DFT results

We ran r2SCAN+rVV10 on restructured a-InGaZnO4 with OH groups after adsorption of 1.7 HCl molecules per nm² (1.16 nm² cell) (remark: a rebuilt layer, which a real surface needn't reach; from a provisional projection; one patch of a glass that a learned potential made) and found that its mean ICOHP of the intact back bonds to Ga, Zn before the modification (surface O bonded to 1 H of the added atoms) is -5.41 eV and its mean ICOHP of the intact back bonds to Ga, Zn after the modification (surface O bonded to 1 H of the added atoms) is -3.79 eV.